Simulation summary

## amorphous HfO<sub>2</sub> with 6.7 OH/nm², reaction O-H* + Hf(NEtMe)4 → O-Hf(NEtMe)3* + HNEtMe (Hf(NEtMe)4 = tetrakis(ethylmethylamido)hafnium), cell footprint 1.19 nm²
optB88-vdW//r2SCAN+rVV10 results
remark: r2SCAN+rVV10 missed its lab check on barriers; crowded by its periodic images; includes a rearrangement of the surface; one patch of a glass that a learned potential made
activation barrier (from the adsorbed state): 0.05 eV

## amorphous SiO<sub>2</sub> with 4.1 OH/nm², MoO2Cl2 adsorbed on a full inhibitor layer of phenol (bound by phenol + OH* → C6H5O* + H2O; 4.1 per nm²), less one molecule per cell,, cell footprint 1.45 nm²
transition-state theory on optB88-vdW//r2SCAN+rVV10 results
remark: not checked against measurements; one patch of a glass that a learned potential made; the slab has a lower form; with estimated vibrations
log10 of the rate constant of molecular desorption in s⁻¹ (250 °C): 11.5
log10 of the rate constant of molecular desorption in s⁻¹ (400 °C): 12.6